Task: estimate the PBEsol result for intermetallic Ba3Ag2Sn2 (space group C2/m).
Answer: K0 32 GPa

Task: estimate the PET-OMat-S (machine-learned potential) result for intermetallic Mn6Co5Ga (space group Cmmm).
Answer: K0 157 GPa

Task: estimate the PBEsol result for intermetallic Cu6Zn (space group R-3).
Answer: K0 160 GPa

Task: estimate the SevenNet-0 (machine-learned potential) result for RuIr8 (space group I4/mmm).
Answer: K0 311 GPa